Calculated properties

crystal  symmetry  functional  average volume per atom [A^3/atom]
orthorhombic ordered In₂Te₀.₅S₀.₅  Amm2  HSE12s  28.3